Mn2CoIn (space group F-43m, no. 216), -1.5% biaxial strain parallel to (111), zero out-of-plane strain; r2SCAN (remark: not the ground state; without LO-TO splitting); highest optical phonon frequency at Γ: 264 cm-1
ordered NbAs0.5P0.5 (space group Pmc2_1, no. 26); r2SCAN; V/N: 17.3 A^3/atom
MgHfAg2 (space group Fm-3m, no. 225); PBEsol (remark: without LO-TO splitting); highest optical phonon frequency at Γ: 242 cm-1
ScAl2Si (space group I-4m2); r2SCAN; V/N: 16.4 A^3/atom
YTiB4 (space group P6/mmm, no. 191); LDA; ΔE_f: -0.88 eV per atom
ordered YAgSe0.5S1.5 (space group Cm, no. 8); MVS; hole conductivity effective mass (directional harmonic mean): 0.491 m_e
LaPdGa6 (space group P4/mmm); PBEsol (remark: doubtful); DOS within ~0.2 eV of E_F: 0.297 states/eV per atom
LaPdGa2Al4 (space group P4/mmm, no. 123); HSE06; DOS within ~0.2 eV of E_F: 0.180 states/eV per atom; Voigt–Reuss–Hill shear modulus: 52.07 GPa; VRH-averaged elastic modulus E: 131.9 GPa; elastic stiffness coefficient c11: 171.3 GPa; elastic stiffness coefficient c12: 33.91 GPa; elastic stiffness coefficient c13: 71.98 GPa
delafossite AgAlO2 (space group R-3m, no. 166), under 12 GPa; PET-OMAD-S (machine-learned potential); elastic stiffness coefficient c44: 9.97 GPa; ν_H: 0.374
TaVN2 (space group Pmma, no. 51); LDA (VWN); DOS within ~0.2 eV of E_F: 0.370 states/eV per atom
Sr2Ga2O5 (space group C2/m), on the lattice of Sr2In2O5; HSE06; theoretical energy gap: 2.74 eV
La3BiSe3 (space group C2/m, no. 12); GAM; V/N: 39.1 A^3/atom
ZnBiTe (space group Pmn2_1, no. 31); LDA (remark: doubtful); DOS within ~0.2 eV of E_F: 0.350 states/eV per atom
Cs2Na2OIBr (space group I4mm, no. 107); MACE-MPA-0 (machine-learned potential); ΔE_f: -1.48 eV per atom
NaLuBi2O6 (space group R3, no. 146); PBEsol; Debye temperature derived from elastic moduli: 320.6 K
LuPt (space group Cmcm, no. 63), in the YPt lattice; r2SCAN; lowest zone-center optical phonon frequency (negative if imaginary): 71.61 cm-1; λ: 0.366; conduction-electron mean free path at 300 K: 8.117 nm
MgPb2Sn2S5 (space group R3m, no. 160); PBEsol; ΔE_f: -0.67 eV per atom
Ba2InAlO5 (space group Imma); r2SCAN; electron effective mass m*: 0.31 m_e
YCuAg (space group C2/m); vdW-DF2; ΔE_f: -0.36 eV per atom
YLuV2Se8 (space group I-4, no. 82); HSE06; ΔE_f: -1.01 eV per atom
LiNbIrIn (space group F-43m); revPBE0; theoretical energy gap: 1.75 eV
Nb2Ta2CN3 (space group P3m1, no. 156); PBEsol; elastic stiffness coefficient c33: 778.8 GPa; elastic stiffness coefficient c44: 229.2 GPa; ν_H: 0.238; longitudinal sound velocity v_l (polycrystalline): 7.287 km s⁻¹; transverse elastic wave velocity in the polycrystal: 4.275 km s⁻¹; Debye temperature derived from elastic moduli: 637.4 K
BeHg2Zn2S5 (space group R3m, no. 160); PBEsol; ΔE_f: -0.55 eV per atom
Na2ZnSnS4 (space group I-42m, no. 121); vdW-DF3-opt2; hole conductivity effective mass (directional harmonic mean): 1.605 m_e
Sr9Te2Se (space group C2/m, no. 12), in the Ba9Te2Se lattice; AM05; DOS within ~0.4 eV of E_F: 1.022 states/eV per atom
Mo2Al3 (space group P4/m); HSE06; lowest zone-center optical phonon frequency (negative if imaginary): 137.6 cm-1
CaIrGaMg (space group R3m); PET-OMAD-S (machine-learned potential); ΔE_f: -0.33 eV per atom
VMo (space group Cmmm, no. 65), in the VAl lattice; LAK; DOS within ~0.2 eV of E_F: 1.170 states/eV per atom; average Fermi velocity: 4.046 10⁵ m/s
BaMg6In2 (space group P4/mmm, no. 123); HSE06; incompressibility: 36 GPa
WCo3Al2 (space group P4/mmm, no. 123), (001)-plane biaxial strain: -1.5%; PET-OMat-S (machine-learned potential); lowest zone-center optical phonon frequency (negative if imaginary): 123.7 cm-1
SrGaAlS4 (space group P4/nbm, no. 125); PET-MAD-S 1.6 (machine-learned potential); Voigt–Reuss–Hill shear modulus: 23.79 GPa; VRH-averaged elastic modulus E: 59.44 GPa; elastic stiffness coefficient c11: 61.37 GPa; elastic stiffness coefficient c12: 23.14 GPa; elastic stiffness coefficient c13: 19.56 GPa; elastic stiffness coefficient c33: 120.4 GPa
SiSe2 (space group I4/mcm); PET-OMat-S (machine-learned potential) (remark: doubtful: it includes the strain energy of another functional's geometry); total-energy difference E − E_I-42d: -16.84 meV per atom